Computed values

ZrScCu4Ag6 [Pmm2], 1 + 1 superlattice | r²SCAN | heat of formation: -0.04 eV atom⁻¹
Mg2O6TiZr [R3], 1 + 1 superlattice | r²SCAN | heat of formation: -3.35 eV atom⁻¹
Sr2Pd4ZnGe3 [P-4m2] | revTPSS (remark: doubtful: it includes the strain energy of another functional's geometry) | heat of formation: -0.67 eV atom⁻¹
Al2BiP [R-3m] | rMS-RPBEl (remark: doubtful: it includes the strain energy of another functional's geometry) | heat of formation: -0.07 eV atom⁻¹
Fe7HfZr [C2/m], 2 + 2 superlattice | r²SCAN (remark: doubtful: it includes the strain energy of another functional's geometry) | heat of formation: -0.11 eV atom⁻¹
NiAs-type IrSn [P6_3/mmc] | GGA-PBEsol | heat of formation: -0.23 eV atom⁻¹
In3Zr [I4/mmm] | PET-OMat-S (machine-learned potential) | heat of formation: -0.22 eV atom⁻¹
BaGaBi [P3m1] | HSE | heat of formation: -0.70 eV atom⁻¹
NiPtTa [Amm2], 1 + 1 superlattice | GGA-PBEsol | heat of formation: -0.52 eV atom⁻¹
Ca2GeLuN [P4/mmm] | LAK (remark: doubtful: it includes the strain energy of another functional's geometry) | heat of formation: -0.97 eV atom⁻¹
CoNiSi [Pnma] | MS1 (remark: doubtful: it includes the strain energy of another functional's geometry) | heat of formation: -0.40 eV atom⁻¹
Ir4SiSnZr2 [C2/m], 2 + 2 superlattice | vdW-DF-cx (remark: doubtful: it includes the strain energy of another functional's geometry) | heat of formation: -0.66 eV atom⁻¹
Ca2CdP2Zn [P2/m], 2 + 2 superlattice | r²SCAN | heat of formation: -0.84 eV atom⁻¹
Cu2Ni2RhTi [P-4m2], 2 + 2 superlattice | GGA-PBEsol | heat of formation: -0.25 eV atom⁻¹
Al3Hf4In3Os2 [P-6m2], 1 + 1 superlattice | optB88-vdW (remark: doubtful: it includes the strain energy of another functional's geometry) | heat of formation: -0.22 eV atom⁻¹
CuIrTi4 [P4/mmm] | r²SCAN | heat of formation: -0.44 eV atom⁻¹
F2SSc2Se [P2_1/m], 4 + 4 superlattice | HSE | heat of formation: -2.84 eV atom⁻¹
Bi4CsPt2Rb3 [Amm2] | HSE | heat of formation: -0.46 eV atom⁻¹
CdMgSe2 [C2/m] | AM05 (remark: doubtful: it includes the strain energy of another functional's geometry) | heat of formation: -0.87 eV atom⁻¹
scheelite-type BaO4W | LDA (remark: doubtful: it includes the strain energy of another functional's geometry) | heat of formation: -3.00 eV atom⁻¹; vs experiment: formation enthalpy -1703 kJ/mol (298 K)
CrMnS4 [P-6m2], 1 + 1 superlattice | r²SCAN+D3(BJ) (remark: doubtful) | heat of formation: -0.64 eV atom⁻¹
Hf6PdPt [Pm-3] | r²SCAN-L (remark: doubtful: it includes the strain energy of another functional's geometry) | heat of formation: -0.35 eV atom⁻¹
SnTe2Zn [R-3m], 1 + 1 superlattice | r²SCAN | heat of formation: -0.23 eV atom⁻¹
BaZnSbF [P4/nmm] | PET-MAD-S 1.6 (machine-learned potential) | heat of formation: -2.04 eV atom⁻¹
Al2IrPt [Fm-3m], 1 + 1 superlattice | r²SCAN | heat of formation: -0.96 eV atom⁻¹
CaMgSbH [P-6m2] | GGA-PBEsol | heat of formation: -0.58 eV atom⁻¹
TiNbAl2 [P4/mmm], 3 + 3 superlattice | r²SCAN | heat of formation: -0.41 eV atom⁻¹
LiNi3 [Pm-3m] | RPA@PBEsol (remark: doubtful: it includes the strain energy of another functional's geometry) | heat of formation: 0.05 eV atom⁻¹
BaCaSi4 [P6/mmm], 1 + 1 superlattice | LDA | heat of formation: -0.42 eV atom⁻¹
NSnTi3 [Cmcm] | SevenNet-0 (machine-learned potential) | heat of formation: -1.03 eV atom⁻¹
HfInN2 [P4/nmm], 4 + 4 superlattice | GGA-PBEsol | heat of formation: -0.81 eV atom⁻¹
ferroelectric LiO3Ta | RPA@r²SCAN | heat of formation: -2.90 eV atom⁻¹; vs experiment: formation enthalpy -1419.2 kJ/mol (hexagonal, 298 K)